Computed values

Within r2SCAN+rVV10, tetragonal LaSnTe (space group I4/mmm, tetragonal) is found to have a mean energy of the filled tin 5p states measured from the Fermi level of -1.95 eV, a Te 5s orbital occupancy per atom of 1.6, a mean energy of the filled tellurium 5s states measured from the Fermi level of -10.64 eV, a Te 5p orbital occupancy per atom of 4.4 and a mean energy of the filled tellurium 5p states measured from the Fermi level of -2.34 eV.
Within DFT (r2SCAN), hexagonal Ho2Ni12As7 (space group P-6, hexagonal) is found to have a mean energy of the filled arsenic 4p states measured from the Fermi level of -5.07 eV.
tetragonal LaCo2P2 (space group P4/nmm, tetragonal) was studied in DFT (r2SCAN), where its mean energy of the filled phosphorus 3p states measured from the Fermi level equals -4.23 eV.
Within r2SCAN+rVV10, tetragonal Ag2ZnAlSe4 (space group I-4, tetragonal) is found to have a mean energy of the filled selenium 4p states measured from the Fermi level of -2.62 eV.
Within DFT (r2SCAN), orthorhombic Y3As2P (space group Fddd, orthorhombic) is found to have a mean energy of the filled phosphorus 3p states measured from the Fermi level of -2.35 eV.
rhombohedral Ni3Tl2S2 (space group R-3m, rhombohedral) was studied in DFT (r2SCAN), where its mean energy of the filled sulfur 3p states measured from the Fermi level equals -4.31 eV.
Within DFT (r2SCAN), EuNi2P4 (space group Fddd) is found to have a mean energy of the filled phosphorus 3p states measured from the Fermi level of -4.87 eV.
Ta2VTe2Se4 (space group P3m1) was studied in r2SCAN+rVV10, where its mean energy of the filled tellurium 5p states measured from the Fermi level equals -2.74 eV, its Se 4p orbital occupancy per atom equals 4.4 and its mean energy of the filled selenium 4p states measured from the Fermi level equals -3.19 eV.
Within r2SCAN+rVV10, orthorhombic RbMnUS3 (space group Cmcm, orthorhombic) is found to have a mean energy of the filled uranium 5f states measured from the Fermi level of -0.88 eV, a S 3p orbital occupancy per atom of 4.7 and a mean energy of the filled sulfur 3p states measured from the Fermi level of -3.95 eV.
Within r2SCAN+rVV10, monoclinic Ag5InTe6 (space group C2/m, monoclinic) is found to have a mean energy of the filled tellurium 5s states measured from the Fermi level of -11.28 eV, a Te 5p orbital occupancy per atom of 4.5 and a mean energy of the filled tellurium 5p states measured from the Fermi level of -2.78 eV.
monoclinic Y5TiAs6 (space group C2/m, monoclinic) was studied in DFT (r2SCAN), where its mean energy of the filled arsenic 4p states measured from the Fermi level equals -2.85 eV.
Within r2SCAN+rVV10, tetragonal Sn3SbTe2 (space group I4mm, tetragonal) is found to have a mean energy of the filled antimony 5p states measured from the Fermi level of -2.77 eV, a Te 5s orbital occupancy per atom of 1.8, a mean energy of the filled tellurium 5s states measured from the Fermi level of -11.58 eV, a Te 5p orbital occupancy per atom of 4.3 and a mean energy of the filled tellurium 5p states measured from the Fermi level of -3.14 eV.